DFT results

According to r2SCAN, the (0001) surface plane of holmium diboride (HoB2) in #191 (terminated by a half-occupied layer of Ho over 2 B) has a directionally averaged tensile surface stress of 3.9 N/m.

According to r2SCAN, the (100) surface plane of CoWB in #62 (terminated by B over Co) has a directionally averaged tensile surface stress of 4.2 N/m.

At the r2SCAN+rVV10 level, the (001) surface of SrCl2·2H2O in C2/c (ending in H over O and H) shows a directionally averaged tensile surface stress of 0.3 N/m.

According to r2SCAN, the (10-11) surface plane of Al8C3N4 in #166 (terminated by Al over N, Al, C, Al, N, Al and C) has a directionally averaged tensile surface stress of -0.2 N/m.